formula	space group	functional	average volume per atom [Å3/atom]
RbTlZnSiTe$_4$	I222, #23	DFT-HSE06	33.0
La$_2$AgAuO$_6$	C2/m, #12	DFT-r2SCAN	15.2
Mn$_2$CoB	Pnma, #62	DFT-r2SCAN	10.4
Ba3O2Te	Pmmn	r2SCAN+rVV10	28.1
SrLa$_2$Si$_2$S$_2$	R$\bar{3}$m, #166	DFT-r2SCAN	24.5
Sb$_3$Te	R$\bar{3}$m, #166	DFT-r2SCAN	30.3
PdAu3H	P4/mmm	DFT-PBEsol	13.6
GeSiB$_{38}$As$_{38}$	P1, #1	DFT-HSE06	13.8
YCu$_3$S$_3$	R$\bar{3}$, #148	DFT-r2SCAN	17.5
Ge$_4$Mo$_3$N$_9$	P$\bar{6}$m2, #187	DFT-r2SCAN	11.3
Y$_2$Zr$_2$O$_7$ pyrochlore	-	r2SCAN0	12.9
NaPd$_2$Se$_3$	P$\bar{3}$m1, #164	r2SCAN+rVV10	22.0
Sc$_3$MgO	Pm$\bar{3}$m, #221	DFT-r2SCAN	18.0
Ag$_2$Au$_3$Ga	C2/c, #15	DFT-r2SCAN	17.3
Th$_2$Pa$_2$O$_9$	P$\bar{3}$m1, #164	DFT-r2SCAN	14.1
AlVO4	C2/m	r2SCAN+U	10.6